bare W(110), reaction HfCl4 → HfCl3* + Cl* at a full inhibitor layer of methanethiol (bound by MeSH → CH3S* + ½ H2; 8.1 per nm²), less one molecule per cell,, 1.48 nm² cell, gas at 10 Pa by transition-state theory on r2SCAN+rVV10 (remark: not checked against measurements; a higher saddle may lie on the way; a lower path may exist; an unconfirmed saddle; other bonds change too; the inhibitors move aside, over an unknown barrier; the reference layer relaxed to a lower form; with estimated vibrations) -> log10 of the prefactor of the reaction from the adsorbed state in s⁻¹ (250 °C) 11.3, log10 of the rate constant of the reaction from the adsorbed state in s⁻¹ (250 °C) 12.6, log10 of the forward rate per site in s⁻¹, ignoring the reverse reaction (250 °C) 3.3
amorphous Si3N4 with 4.3×10¹⁴ cm⁻² NH2 and 4.3×10¹⁴ cm⁻² NH, reaction [CH3O3S]* + Ru(EtCp)2 → EtCp* + [CH3O3S]Ru(EtCp) (Ru(EtCp)2 = bis(ethylcyclopentadienyl)ruthenium) at a full inhibitor layer of methanesulfonic acid (bound by MeSO3H + NH2* → CH3SO3* + NH3; 3.4 per nm²), less one molecule per cell,, 1.16 nm² periodic slab, gas held at 10 Pa by transition-state theory on r2SCAN+rVV10 (remark: not checked against measurements; from a constrained structure, not a true saddle; its edge-sharing tetrahedra may be unusually reactive; one patch of a glass that a learned potential made; the slab has a lower form; with estimated vibrations) -> log10 of the prefactor of the reaction from the adsorbed state in s⁻¹ (250 °C) 12.9, log10 of the rate constant of the reaction from the adsorbed state in s⁻¹ (250 °C) -38.2
bare Mo(110) slab, reaction [C4H10O3P]* + Mo(cht)(CO)3 → [C4H10O3P]Mo(cht)(CO)2* + CO (Mo(cht)(CO)3 = tricarbonyl(cycloheptatriene)molybdenum) at a full inhibitor layer of butylphosphonic acid (bound by BuPO3H2 → PC4H10O3* + ½ H2; 5.9 per nm²), 1.54 nm² periodic slab, gas held at 10 Pa by transition-state theory on r2SCAN+rVV10 (remark: not checked against measurements; from a constrained structure, not a true saddle; with estimated vibrations) -> log10 of the prefactor of the reaction from the adsorbed state in s⁻¹ (250 °C) 9.7, log10 of the rate constant of the reaction from the adsorbed state in s⁻¹ (250 °C) -58.2
model SiOCH: methylated a-SiO2, 2.8 Si-CH3 nm⁻², 1.4 OH nm⁻², reaction Ru(tmm)(CO)3 → Ru(tmm)(CO)2* + CO (Ru(tmm)(CO)3 = tricarbonyl(trimethylenemethane)ruthenium) at a full inhibitor layer of octylphosphonic acid (bound by OctPO3H2 + OH* → PC8H18O3* + H2O; 0.7 per nm²), 1.45 nm² periodic slab, gas held at 10 Pa by transition-state theory on r2SCAN+rVV10 (remark: not checked against measurements; a spectator ligand has slipped on or left its metal; from a constrained structure, not a true saddle; one patch of a glass that a learned potential made; the constraint may raise the top; the slab may have a lower form; the true top may be higher; with estimated vibrations) -> log10 of the prefactor of the reaction from the adsorbed state in s⁻¹ (250 °C) 13.1, log10 of the rate constant of the reaction from the adsorbed state in s⁻¹ (250 °C) -10.0
bare Ru(0001) slab, reaction [C4H9S]* + MoO2Cl2 → Cl* + [C4H9S]MoO2Cl* at a full inhibitor layer of butanethiol (bound by BuSH → C4H9S* + ½ H2; 5.7 per nm²), less one molecule per cell,, 1.57 nm² periodic slab, gas held at 10 Pa by transition-state theory on r2SCAN+rVV10 (remark: not checked against measurements; from a constrained structure, not a true saddle; the adsorbed precursor is ionized, so this holds only at about one per cell; the top may be a constrained point on the way into the layer; with estimated vibrations) -> log10 of the prefactor of the reaction from the adsorbed state in s⁻¹ (400 °C) 12.2, log10 of the rate constant of the reaction from the adsorbed state in s⁻¹ (400 °C) 5.5
a-HfO2 (6.7 OH/nm²), reaction MoCl5 → MoCl4* + Cl* at a full inhibitor layer of acetic acid (bound by AcOH + OH* → C2H3O2* + H2O; 6.7 per nm²), less one molecule per cell,, 1.19 nm² periodic slab, gas held at 10 Pa by transition-state theory on r2SCAN+rVV10 (remark: not checked against measurements; a higher saddle may lie on the way; an unconfirmed saddle; one patch of a glass that a learned potential made; with estimated vibrations) -> log10 of the prefactor of the reaction from the adsorbed state in s⁻¹ (400 °C) 13.2, log10 of the rate constant of the reaction from the adsorbed state in s⁻¹ (400 °C) -14.5
a-Al2O3 (7.2 OH/nm²), reaction [CH3O3S]* + MoO2Cl2 → Cl* + [CH3O3S]MoO2Cl at a full inhibitor layer of methanesulfonic acid (bound by MeSO3H + OH* → CH3SO3* + H2O; 3.6 per nm²), less one molecule per cell,, 1.11 nm² periodic slab, gas held at 10 Pa by transition-state theory on r2SCAN+rVV10 (remark: not checked against measurements; one patch of a glass that a learned potential made; the slab has a lower form; with estimated vibrations) -> log10 of the prefactor of the reaction from the adsorbed state in s⁻¹ (400 °C) 13.2, log10 of the rate constant of the reaction from the adsorbed state in s⁻¹ (400 °C) -1.0
Cl-passivated Si(100)-2×1 with each dimer atom bonded to one Cl, reaction PH2(tBu) → PH(tBu)* + H* (opening one of the surface's Si-Si bonds; PH2(tBu) = (tert-butyl)phosphine), 1.18 nm² periodic slab, gas held at 10 Pa by transition-state theory on r2SCAN+rVV10 (remark: this method missed its lab check on sticking probabilities; with estimated vibrations) -> log10 of the prefactor of the reaction from the adsorbed state in s⁻¹ (250 °C) 10.4, log10 of the rate constant of the reaction from the adsorbed state in s⁻¹ (250 °C) -2.8
bare TiN(100) surface, reaction aniline → NHPh* + H* (by N-H scission, with the H going to the surface's N), 1.16 nm² periodic slab, gas held at 10 Pa by transition-state theory on r2SCAN+rVV10 (remark: this method missed its lab check on sticking probabilities; with estimated vibrations) -> log10 of the prefactor of the reaction from the adsorbed state in s⁻¹ (250 °C) 12.7, log10 of the rate constant of the reaction from the adsorbed state in s⁻¹ (250 °C) 6.0
clean (001) surface of C54-type TiSi2, reaction [C5H4N]* + MoO2Cl2 → Cl* + [C5H4N]MoO2Cl* at a full inhibitor layer of pyridine (bound by pyridine → C5H4N* + H*; 3.8 per nm²), 1.57 nm² periodic slab, gas held at 10 Pa by transition-state theory on r2SCAN+rVV10 (remark: not checked against measurements; from a constrained structure, not a true saddle; the adsorbed precursor is ionized, so this holds only at about one per cell; the slab has a lower form; with estimated vibrations) -> log10 of the prefactor of the reaction from the adsorbed state in s⁻¹ (400 °C) 11.8, log10 of the rate constant of the reaction from the adsorbed state in s⁻¹ (400 °C) 2.6
Si0.5Ge0.5(100)-(2×1):Cl (1 Cl per dimer atom), reaction Cl* + Si2H6 → SiH3* + SiH3Cl, 1.22 nm² periodic slab, gas held at 10 Pa by transition-state theory on r2SCAN+rVV10 (remark: this method missed its lab check on sticking probabilities; a lower, reacted state exists; one random arrangement of the alloy; with estimated vibrations) -> log10 of the prefactor of the reaction from the adsorbed state in s⁻¹ (250 °C) 11.1, log10 of the rate constant of the reaction from the adsorbed state in s⁻¹ (250 °C) -5.6
amorphous Ta2O5 with 4.7 OH per nm², reaction O-H* + MoCl5 → O-MoCl4* + HCl at a full inhibitor layer of butylphosphonic acid (bound by BuPO3H2 + OH* → PC4H10O3* + H2O; 4.7 per nm²), less one molecule per cell,, 1.27 nm² cell, gas at 10 Pa by transition-state theory on r2SCAN+rVV10 (remark: not checked against measurements; from a constrained structure, not a true saddle; one patch of a glass that a learned potential made; the reference layer relaxed to a lower form; the slab has a lower form; with estimated vibrations) -> log10 of the prefactor of the reaction from the adsorbed state in s⁻¹ (400 °C) 12.7, log10 of the rate constant of the reaction from the adsorbed state in s⁻¹ (400 °C) -5.5